non-crystalline HfO₂ carrying 6.7 fluorine atoms per nm² of surface, Si atom (in Cl5Si2; bonded to 2 Cl and Si, and to F of the surface) of reacted Si2Cl6 (split into Cl5FSi2 (with F from the slab, on Hf) and Cl (on Hf)), coverage 0.84 per nm²; r2SCAN ΔSCF on r2SCAN+rVV10 geometries (remark: not checked against measurements; one small patch, and a learned potential made the glass; the surface is metastable, as it has a lower form; other products may be lower); chemical shift ΔEb of the silicon 2p3/2 binding energy relative to silicon bonded to 3 chlorine atoms and to silicon in Si₂Cl₆ vapour 0.19 eV; Si 2p3/2 chemical shift in the initial-state approximation, referenced to silicon bonded to 3 Cl and one Si in the free Si₂Cl₆ molecule 0.93 eV; relaxation contribution to the Si 2p3/2 chemical shift, referenced to silicon bonded to 3 Cl and one Si in the free Si₂Cl₆ molecule -0.74 eV
amorphous InGaZnO₄ surface at a coverage of 6.9 OH per nm², Si atom (in ClH2OSi; bonded to H, O and Cl, and to O of the surface) of the adsorbed product of the step O-SiHCl2* + H2O → O-SiHCl(OH)* + HCl (earlier: SiHCl3 binds at O-H and loses Cl as HCl), coverage 0.86 per nm²; r2SCAN ΔSCF on r2SCAN+rVV10 geometries (remark: not checked against measurements; one small patch, and a learned potential made the glass; the surface is metastable, as it has a lower form; the product may have lower forms); Si 2p3/2 core-level binding energy shift ΔEB referenced to Si coordinated by H and 3 Cl in the free SiHCl₃ molecule -2.68 eV; initial-state effect on the silicon 2p3/2 binding-energy shift with respect to Si bound to H and 3 Cl in gas-phase SiHCl₃ -1.99 eV; final-state effect on the Si 2p3/2 BE shift, referenced to Si bonded to H and 3 Cl in the gas-phase SiHCl₃ molecule -0.69 eV